Simulation summary

Q: What does GW (G0W0@PBEsol) give for CaMg₂Sb₂ (space group P3̄m1) (-1.5% biaxial strain in the (0001) plane)?
A: The theoretical smallest direct gap is 2.346 eV.